Computed values

| Compound | Space group | Method | Alloy formation enthalpy from the Cm parent compounds SrH2PbO2Br2 and SrH2PbO2Cl2 [meV/atom] |
|---|---|---|---|
| SrH2PbO2BrCl | #8 | RPA@r2SCAN | 3.655 |